DFT results

r²SCAN+rVV10 predicts that monoclinic K2NdP2S7 (10-3) in P21/c (a half-occupied layer of S termination above a half-occupied layer of K4S8, a half-occupied layer of S and P) (remark: 4f levels left out) has a filled surface-state position with respect to the VB maximum of 0.15 eV and a direction-averaged surface stress (tensile positive) of 0.2 N/m.
hybrid DFT (HSE06) predicts that a Mn_i center in AlN has a 300 K emission peak width (FWHM) for capture of a CBM electron by the +2 charge state of 0.59 eV.
hybrid DFT (HSE06) predicts that Zn_Al–Ca_Al in alpha-Al2O3 in R-3c (remark: the host may rearrange around Ca_Al–Zn_Al(+2); the host may rearrange around Ca_Al–Zn_Al(+1)) has a double donor level (2+/+) above Ev of 0.27 eV and a double donor level (2+/+) below Ec of 7.84 eV.
DFT (r2SCAN) gives Mg3Ta6O11 in P-3m1 an average volume per atom of 11.8 Å³ per atom.
r²SCAN with HSE06 band edges gives a F_O center in double perovskite Sr2CaMoO6 (4e Wyckoff site, (x, y, z) = (0.36, 0.23, 0.05)) (remark: further charges may be stable) an unpaired electron number in the q = +1 state of 0.00 and an unpaired electron number in the q = 0 state of 1.
DFT (r2SCAN) predicts that cubic TbB6 (110) in Pm-3m (a half-occupied layer of TbB2 termination above 2 B) has a direction-averaged surface stress (tensile positive) of 1.7 N/m.
hybrid DFT (HSE06) predicts that tetragonal BaMg2F6 (100) in P4/mmm (Mg2F4 termination above BaF2, from the bulk band edges) has an ionization potential of 9.48 eV.
DFT (r2SCAN) predicts that the (100) surface of Zr2CoP in P21/m (ending in P over Zr) has a vacuum work function of 3.93 eV.
hybrid DFT (HSE06) predicts that Sr_Hf–F_O in ferroelectric orthorhombic HfO2 has a metastable acceptor level (0/−) above Ev of 0.81 eV, a metastable acceptor level (0/−) below Ec of 5.27 eV, a metastable double acceptor level (−/2−) above Ev of 5.92 eV, a metastable double acceptor level (−/2−) below Ec of 0.17 eV, a metastable triple acceptor level (2−/3−) above Ev of 5.58 eV and a metastable triple acceptor level (2−/3−) below Ec of 0.50 eV.
r²SCAN with HSE06 band edges predicts that a P_Si center in tetragonal ZnBeSi2N4 in I-4 (2b position, fractional coordinates 0, 0, 0.5, optimal growth conditions for forming the defect) has a formation energy in the +1 charge state with the Fermi level at the valence band maximum of -2.42 eV and a formation energy in the 0 charge state with the Fermi level at the valence band maximum of 2.29 eV.
DFT (r2SCAN) predicts that H_i–C_O in bixbyite In2O3 has a transition level (+/−) above Ev of 1.66 eV.
hybrid DFT (HSE06) predicts that tetragonal C12H16AgClN4O6 (001) in P-421c (2 H termination above 2 H (out of H2O2), 2 C (out of C2N2), 2 H, C2O (out of C4O), a half-occupied layer of H, 2 C (out of C4O), 2 N (out of C2N2), 2 O (out of H2O2) and AgCl, from the bulk band edges) has an E_vac − E_CBM of -1.29 eV.